Simulation summary

[r2SCAN meta-GGA] Bi2Ca4O (I4/mmm, #139): calculated direct band gap = 1.48 eV
[HSE06 hybrid DFT] MgHgO2 (R-3m): calculated direct band gap = 3.76 eV, calculated band gap in the presence of spin-orbit coupling = 3.18 eV, density ρ = 7.95 g/cm³, decomposition energy (negative if stable) = 16 meV atom⁻¹
[HSE06 hybrid DFT] Cd2Mg2TeSe3 (C2, #5): calculated direct band gap = 2.39 eV, calculated band gap in the presence of spin-orbit coupling = 2.22 eV
[HSE06 hybrid DFT] monoclinic Y2O3 (C2/m): calculated direct band gap = 5.82 eV; vs observed: Y2O3 (Ia-3): band gap 5.6 eV (approximate)
[r2SCAN meta-GGA] Sn2CaO3 (Pnma, #62): calculated direct band gap = 1.60 eV
[HSE06 hybrid DFT] Sc3FeO6 (R-3, #148): calculated direct band gap = 3.78 eV
[HSE06 hybrid DFT] TiHfBa2O6 (Fm-3m, #225): calculated direct band gap = 4.03 eV, density ρ = 7.34 g/cm³, decomposition energy (negative if stable) = 5 meV atom⁻¹
[r²SCAN+U+rVV10] Mg4NiO6H2 (P-3, #147): calculated direct band gap = 4.21 eV